Computed values

| compound | space group | case | functional | remark | E_vac − E_CBM [eV] |
|---|---|---|---|---|---|
| BaAgInP2 | C2/m | (110) surface, 8.1 Å film | DFT-r2SCAN | - | 2.43 |
| magnesium cadmium selenide MgCd4Se5 | - | (010)-oriented slab, about 9 Å thick ({110} on the underlying cubic axes), with Te for the outermost Se | GAM | - | 3.71 |
| tetragonal lithium strontium tin selenide Li2SrSnSe4 | I-42m, no. 121 | (100) surface, 7.0 Å film | r2SCAN+SOC | - | 3.91 |
| orthorhombic disodium acetylide (NaC) | Immm, no. 71 | (010) surface, 16.2 Å film | HLE17 | - | 2.05 |
| orthorhombic barium magnesium oxide BaMg2O3 | Immm, no. 71 | (100) surface, 7.1 Å film | HISS | - | 1.39 |
| Bi2Sb2S3Se3 | - | neutral vacancy on the Se sublattice (V_Se) (next to 3 Bi and 2 Sb) in a sheet, 30-atom cell | DFT-HSE06 | - | 4.20 |
| MgTl2SiSe4 | I-42m | (100) surface, 4.0 Å film | LAK | - | 4.56 |
| monoclinic In2GaP2As | Cm, no. 8 | (010) surface, 6.1 Å film | SCAN+rVV10 | - | 4.60 |
| tetragonal cesium potassium palladium hydride CsKPdH4 | I-4m2, no. 119 | (100) surface, 12.1 Å film | DFT-r2SCAN | - | 1.56 |
| orthorhombic magnesium cadmium zinc sulfide MgCdZnS3 | Imm2, no. 44 | (010) surface, 7.9 Å film | DFT-r2SCAN | - | 3.61 |
| GdTe2 | P4/nmm | (100) surface, 8.8 Å film | DFT-PBEsol | - | 4.58 |
| HgPF6Br | P1 | sheet, 2 layers | HSE06+D3 | doubtful | 9.99 |
| Sn4GeS5Se5 | - | neutral Se-on-S antisite (Se_S) (site 4 of 5) in a sheet, 30-atom cell | DFT (LDA) | doubtful | 5.87 |
| rhombohedral InAsF6 | R-3, no. 148 | (11-20) surface, 15.2 Å film | TM | - | 3.93 |
| hexagonal francium scandium selenide FrScSe2 | P63/mmc, no. 194 | (11-20) surface, 8.0 Å film | DFT-HSE06 | - | 1.70 |
| trigonal CsK2At3 | P-3m1, no. 164 | (10-10) surface, 13.5 Å film | DFT-HSE06 | - | 2.06 |